crystal  symmetry  method  result
YAgSi  P63mc, no. 186  PET-OMAD-S (machine-learned potential)  elastic stiffness coefficient c44 63.81 GPa; Poisson's ratio νH in the Hill approximation 0.258; vL (polycrystal) 5.048 km/s; transverse elastic wave velocity in the polycrystal 2.884 km/s; θD^el 353.0 K
TaNi5  P-62m, no. 189  PET-OMat-S (machine-learned potential)  elastic stiffness coefficient c44 67.06 GPa; Poisson's ratio νH in the Hill approximation 0.353; vL (polycrystal) 5.237 km/s; transverse elastic wave velocity in the polycrystal 2.498 km/s; θD^el 367.4 K
CsCO3  R-3c, no. 167  PBEsol  elastic stiffness coefficient c44 4.48 GPa; Poisson's ratio νH in the Hill approximation 0.376; vL (polycrystal) 2.514 km/s; transverse elastic wave velocity in the polycrystal 1.122 km/s; θD^el 132.2 K
CaYPS  R3m  PET-OMAD-S (machine-learned potential)  elastic stiffness coefficient c44 53.37 GPa; Poisson's ratio νH in the Hill approximation 0.221; vL (polycrystal) 6.003 km/s; transverse elastic wave velocity in the polycrystal 3.591 km/s; θD^el 419.3 K
CdCN2  I-4m2  LDA  elastic stiffness coefficient c44 6.14 GPa
Sc3In2Al  P4/mmm, no. 123  MACE-MPA-0 (machine-learned potential)  elastic stiffness coefficient c44 56.24 GPa; Poisson's ratio νH in the Hill approximation 0.251; vL (polycrystal) 4.845 km/s; transverse elastic wave velocity in the polycrystal 2.793 km/s; θD^el 330.9 K
NaGeP  P3m1, no. 156  PET-OMat-S+D3(BJ) (machine-learned potential)  elastic stiffness coefficient c44 16.56 GPa; Poisson's ratio νH in the Hill approximation 0.240; vL (polycrystal) 4.777 km/s; transverse elastic wave velocity in the polycrystal 2.792 km/s; θD^el 333.7 K
Mg2ScAu  P4mm, no. 99  PET-OMat-S (machine-learned potential)  elastic stiffness coefficient c44 42.39 GPa; Poisson's ratio νH in the Hill approximation 0.283; vL (polycrystal) 4.043 km/s; transverse elastic wave velocity in the polycrystal 2.223 km/s; θD^el 268.1 K
LaIrPoO6  P312, no. 149  PBEsol  elastic stiffness coefficient c44 55.64 GPa; Poisson's ratio νH in the Hill approximation 0.334; vL (polycrystal) 4.919 km/s; transverse elastic wave velocity in the polycrystal 2.456 km/s; θD^el 335.9 K
Ba2LuO3Br  P4/nmm, no. 129  MACE-MPA-0+D3(BJ) (machine-learned potential)  elastic stiffness coefficient c44 24.14 GPa; Poisson's ratio νH in the Hill approximation 0.287; vL (polycrystal) 3.993 km/s; transverse elastic wave velocity in the polycrystal 2.181 km/s; θD^el 262.8 K
HfZn2Si  P4/mmm, no. 123  PET-OMat-S (machine-learned potential)  elastic stiffness coefficient c44 55.22 GPa; Poisson's ratio νH in the Hill approximation 0.278; vL (polycrystal) 4.381 km/s; transverse elastic wave velocity in the polycrystal 2.429 km/s; θD^el 320.5 K
AgCu2AsTe4  I-42m, no. 121  PET-MAD-S 1.6 (machine-learned potential)  elastic stiffness coefficient c44 22.54 GPa; Poisson's ratio νH in the Hill approximation 0.343; vL (polycrystal) 3.436 km/s; transverse elastic wave velocity in the polycrystal 1.680 km/s; θD^el 184.7 K